Simulation summary

4H-carborundum in P6_3mc, B atom occupying a C lattice site next to a B atom occupying a C lattice site (B(C)–B(C)), energetically preferred configuration in each charge state; DD-r²SCAN (remark: not checked against measurements); (+/0) level relative to the valence band maximum: 0.26 eV; linear pressure coefficient of ε(+1/0) − E_VBM: 0 meV/GPa; pressure derivative of the (+1/0) level depth below the conduction-band minimum: 3 meV/GPa
bromine ad-atom on a single freestanding sheet of 2H-phase WSe2; r²SCAN+rVV10 (remark: such values missed their lab check); (+/0) level relative to the valence band maximum: -0.33 eV; donor ionization energy (+/0): 2.03 eV; vacuum-referenced (+1/0) charge transition level: -5.67 eV; acceptor ionization energy (0/−): 0.72 eV; (0/−) level's depth below the conduction band minimum: 0.98 eV; vacuum-referenced (0/-1) charge transition level: -4.62 eV
hydrogen interstitial embedded in the layer of an unsupported 2H-MoTe2 monolayer; dielectric-dependent range-separated hybrid r²SCAN (remark: such values missed their lab check); (+/0) level relative to the valence band maximum: 1.09 eV; donor ionization energy (+/0): 0.81 eV; vacuum-referenced (+1/0) charge transition level: -4.31 eV
zircon (ZrSiO4), Bi atom occupying a Zr lattice site (Bi(Zr)); HSE06 hybrid DFT (remark: spin-orbit coupling matters here, and is left out; a charge may not be stable; the host's gap may be too narrow; this method missed its lab check); (+/0) level relative to the valence band maximum: 1.78 eV; donor ionization energy (+/0): 4.67 eV; acceptor ionization energy (0/−): 1.92 eV; (0/−) level's depth below the conduction band minimum: 4.53 eV
rhombohedral indium(II) selenide, Mo in an interstitial position (Mo(i)); DD-RSH-CAM (remark: a lower state may be missing; less sure for a partly filled d or f shell; this method missed its lab check); (2+/+) level relative to the valence band maximum: 0.86 eV; (2+/+) level's depth below the conduction band minimum: 0.59 eV
CuAu-ordered GaAlAs2 in P-4m2, Ge atom occupying an Al lattice site (Ge(Al)), ordered phase of the alloy; HSE06 hybrid DFT (remark: this method missed its lab check); (+/0) level relative to the valence band maximum: 1.76 eV; donor ionization energy (+/0): 0.09 eV
rhombohedral Sb2Te3 in R-3m, I on Te's site, on the 6c site with 3 Sb neighbours at a mean 3.00 Å; r²SCAN+rVV10 with HSE06 band edges + a hydrogenic model with r²SCAN's band mass (remark: an unsure finite-size correction; spin-orbit coupling matters here, and is left out; this method missed its lab check); (+/0) level relative to the valence band maximum: 0.43 eV; donor ionization energy (+/0): 0.00 eV
Te_W in free-standing monolayer 2H-WTe2; r²SCAN+rVV10 + SOC (remark: such values missed their lab check); (+/0) level relative to the valence band maximum: -0.17 eV; donor ionization energy (+/0): 1.02 eV; vacuum-referenced (+1/0) charge transition level: -4.76 eV; acceptor ionization energy (0/−): 0.55 eV; (0/−) level's depth below the conduction band minimum: 0.30 eV; vacuum-referenced (0/-1) charge transition level: -4.04 eV
bixbyite yttrium(III) oxide, Pb atom occupying an Y lattice site (Pb(Y)), lattice site of multiplicity 8 and Wyckoff letter a, bonded to 6 O, bond lengths averaging 2.28 Å; r²SCAN with HSE06 band edges (remark: spin-orbit coupling matters here, and is left out; the host's gap may be too narrow; this method missed its lab check); (+/−) level relative to the valence band maximum: 2.59 eV; (+/−) level's depth below the conduction band minimum: 3.07 eV
wurtzite BeO in P63mc, As on Be's site; G0W0@r²SCAN + r²SCAN relaxation energies (remark: an unsure finite-size correction; a charge may not be stable; the host's gap may be too narrow; not converged with the cell's size; not checked against measurements); (3+/2+) level relative to the valence band maximum: 3.85 eV; (2+/+) level relative to the valence band maximum: 3.78 eV
sinoite (disilicon dinitride oxide), Na atom occupying a Si lattice site (Na(Si)); HSE06 hybrid DFT (remark: the host's gap may be too narrow); (−/2−) level relative to the valence band maximum: 2.57 eV; (−/2−) level's depth below the conduction band minimum: 4.03 eV; (2−/3−) level relative to the valence band maximum: 2.98 eV; (2−/3−) level's depth below the conduction band minimum: 3.62 eV
added Ru atom in a-Si:H (H content 10 at.%), average of the lowest-energy sites of the cells; r2SCAN meta-GGA (remark: not checked against measurements; a learned potential made the glass; an electronic state is unsure); acceptor ionization energy (0/−): 0.70 eV